Q: What does r2SCAN+rVV10 give for Ta/Si(100)-p(2×2) (single adatom, clean surface with buckled dimers)?
A: The d<sub>min</sub>(adatom–Si) at the lowest-energy adsorption site is 2.44 Å, the Δz from the clean surface's topmost atom, at the most stable binding site is 0.40 Å and the absolute Hirshfeld spin moment of the adatom at its most stable site is 0.76 μ_B.

Q: What does r2SCAN+rVV10 give for a single Ru adatom on W(110) with Si in a quarter of its top layer (remark: the added element's arrangement is assumed)?
A: The d<sub>min</sub>(adatom–Si) at the lowest-energy adsorption site is 2.28 Å, the Δz from the clean surface's topmost atom, at the most stable binding site is 1.38 Å, the Bader charge in the ground-state adsorption site is -0.93 e and the absolute Hirshfeld spin moment of the adatom at its most stable site is 0.51 μ_B.

Task: estimate the RPBE result for a single Ru adatom on Co(0001) with Si in a quarter of its top layer (remark: the added element's arrangement is assumed).
Answer: d<sub>min</sub>(adatom–Si) at the lowest-energy adsorption site 2.26 Å, Δz from the clean surface's topmost atom, at the most stable binding site 1.61 Å, Bader charge in the ground-state adsorption site -0.50 e and absolute Hirshfeld spin moment of the adatom at its most stable site 1.35 μ_B

Task: estimate the r2SCAN+rVV10 result for a single W adatom on Ta(110) with Si in a quarter of its top layer (remark: the adatom is metastable, as it's lower once it enters or rearranges the surface; the added element's arrangement is assumed).
Answer: d<sub>min</sub>(adatom–Si) at the lowest-energy adsorption site 2.42 Å, Δz from the clean surface's topmost atom, at the most stable binding site 1.33 Å, Bader charge in the ground-state adsorption site -0.66 e and absolute Hirshfeld spin moment of the adatom at its most stable site 0.00 μ_B

Task: estimate the r2SCAN+rVV10 result for a single Rh adatom on bare C54-TiSi2(001) (remark: the adatom is metastable, as it's lower once it enters or rearranges the surface; the thin slab distorts; the surface is metastable, as it has a lower form).
Answer: d<sub>min</sub>(adatom–Si) at the lowest-energy adsorption site 2.24 Å, Δz from the clean surface's topmost atom, at the most stable binding site 1.53 Å, Bader charge in the ground-state adsorption site -1.37 e and absolute Hirshfeld spin moment of the adatom at its most stable site 0.00 μ_B